Simulation summary

| Crystal | Symmetry | Method | Volume-normalised absorption cross-section of a small spherical particle in water over 400–700 nm [μm²/μm³] | Volume-normalised absorption cross-section of a small spherical particle in water over 700–1350 nm [μm²/μm³] |
|---|---|---|---|---|
| PtAu2Sn2Ge2 | C2/m | r2SCAN meta-GGA | 13 | 3.3 |
| TiMnAl2 | Cmcm | r2SCAN meta-GGA | 15 | 4.3 |
| LaY2Ga | P4/mmm | r2SCAN meta-GGA | 16 | 4.5 |
| La3Ta2P2N4 | I4/mmm | r2SCAN meta-GGA | 8.7 | 1.6 |
| Mg2PtBi | P4/mmm | r2SCAN meta-GGA | 22 | 2.3 |
| Ba2CuAs3 | Fmmm | r2SCAN+rVV10 | 15 | 5.9 |
| ordered PtGa0.25Al0.75 | R3 | r2SCAN meta-GGA | 13 | 3.1 |
| Rh6ZnIn5 | Cmmm | r2SCAN meta-GGA | 18 | 6.5 |